Simulation summary

When Pt$_2$Ga$_3$ (space group P$\bar{3}$m1) is calculated with DFT-r2SCAN, the density of states within about 0.4 eV of the Fermi level is 0.214 states/eV per atom.
We ran vdW-DF on a 2D form of Ga$_8$Te$_3$SeS$_4$ (remark: doubtful: it includes the strain energy of another functional's geometry) and found that its energy of mixing from Ga2SeS and Ga2TeS as such sheets is 0.297 meV/atom.